Computed values

A C atom (in C9H24HfN3; bonded to 3 H and N; one of 3 alike) of the adsorbed product of the step O-H* + Hf(NEtMe)4 → O-Hf(NEtMe)3* + HNEtMe on low-cristobalite SiO<sub>2</sub> (101) facet terminated by single silanols at 4.9/nm² (adsorbed at an areal density of 0.61/nm²) was studied in PBEsol ΔSCF on r2SCAN+rVV10 geometries (remark: not checked against measurements; the product may have lower forms), where its core-level C 1s binding-energy shift (relative to C bonded to 3 H and N in gaseous Hf(NEtMe)4) equals -0.22 eV.

Within r2SCAN ΔSCF on r2SCAN+rVV10 geometries, a C atom (in C13H17HfO; bonded to 3 H and C; C-C 1.49 Å) of reacted Hf(MeCp)2Me(OMe) (split into C13H17HfO (on Ru) and CH3 (on Ru)) on bare Ru(0001) surface (adsorbed at an areal density of 0.63/nm²) (remark: not checked against measurements; other products may be lower) is found to have a core-level C 1s binding-energy shift (relative to C bonded to 3 H and C in gaseous Hf(MeCp)2Me(OMe), after adding the adsorbate-free surface's work function) of -0.55 eV, an initial-state part of the C 1s shift (relative to C bonded to 3 H and C in gaseous Hf(MeCp)2Me(OMe), after adding the adsorbate-free surface's work function) of 1.45 eV and a final-state (screening) part of the C 1s shift (relative to C bonded to 3 H and C in gaseous Hf(MeCp)2Me(OMe), after adding the adsorbate-free surface's work function) of -2.00 eV.